Computed values

r²SCAN+rVV10 run on tetragonal Ti₂WCu (space group P4/mmm), neutral titanium on the copper site, 32-atom host supercell, chemical potentials taken from the elemental phases finished: defect formation energy = 0.60 eV
r²SCAN+D3(BJ) run on monoclinic BaAl₄O₇ (space group C2/c), neutral aluminum-site vacancy (site 2 of 2), 48-atom host supercell, chemical potentials taken from the elemental phases finished: defect formation energy = 13.65 eV
TM run on tetragonal ZrTiSi₂Se₂ (space group P4mm), neutral zirconium-site vacancy, 48-atom host supercell, chemical potentials taken from the elemental phases (remark: doubtful: it includes the strain energy of another functional's geometry) finished: defect formation energy = 5.02 eV
r²SCAN run on tetragonal LaYCu₂ (space group P4/mmm), neutral lanthanum-site vacancy, 32-atom host supercell, chemical potentials taken from the elemental phases finished: defect formation energy = 1.75 eV
r²SCAN run on tetragonal InGa₃P₂Sb₂ (space group P4̄m2), neutral phosphorus on the antimony site, 32-atom host supercell, chemical potentials taken from the elemental phases finished: defect formation energy = -0.42 eV
GGA-PBEsol run on monoclinic Hf₃ZrO₈ (space group Pm), neutral zirconium on the hafnium site (site 3 of 3), 48-atom host supercell, chemical potentials taken from the elemental phases finished: defect formation energy = 0.06 eV
PET-OMat-S (machine-learned potential) run on CuAlTe2, neutral Cu vacancy in a sheet, 36-atom cell, from the pure elements finished: defect formation energy = 0.10 eV
HSE06 run on monoclinic InB₅N₄As₂ (space group Cm), neutral boron-site vacancy (site 3 of 5), 36-atom host supercell, chemical potentials taken from the elemental phases (remark: doubtful: it includes the strain energy of another functional's geometry) finished: defect formation energy = -0.21 eV
GGA-PBEsol run on triclinic Sr₃Zn₈Ga₃ (space group P1̄), neutral zinc-site vacancy (9-fold site), 28-atom host supercell, chemical potentials taken from the elemental phases (remark: doubtful: a label or description may not fit the structure that was computed) finished: defect formation energy = 0.62 eV
HSE06 run on tetragonal ZrTiPd₁₄ (space group P4/mmm), neutral palladium-site vacancy (site 5 of 5), 32-atom host supercell, chemical potentials taken from the elemental phases (remark: doubtful: it includes the strain energy of another functional's geometry) finished: defect formation energy = 1.70 eV
r²SCAN+rVV10 run on LiZrRhPb (space group F-43m), neutral Pb vacancy, 32-atom cell, from the pure elements (remark: doubtful: it includes the strain energy of another functional's geometry) finished: defect formation energy = 4.38 eV
rVV10 run on trigonal Mo₂SnS₆ (space group P3m1), neutral tin on the sulfur site (site 4 of 6), 36-atom host supercell, chemical potentials taken from the elemental phases finished: defect formation energy = 2.71 eV
GGA-PBEsol run on cubic TiRuNiAl (space group F4̄3m), neutral aluminum on the nickel site, 32-atom host supercell, chemical potentials taken from the elemental phases finished: defect formation energy = 0.68 eV
GGA-PBEsol run on trigonal Zr₆MnS₂ (space group P31m), neutral manganese on the sulfur site, 27-atom host supercell, chemical potentials taken from the elemental phases finished: defect formation energy = 4.14 eV
HSE06 run on Ba3SrFe2O9 (space group P-3m1), neutral O vacancy (6-fold site), 45-atom cell, from the pure elements (remark: not the ground state; doubtful: it includes the strain energy of another functional's geometry) finished: defect formation energy = -0.53 eV
PET-OMat-S (machine-learned potential) run on tetragonal PdNiCu (space group I4mm), neutral copper on the nickel site, 27-atom host supercell, chemical potentials taken from the elemental phases finished: defect formation energy = -0.27 eV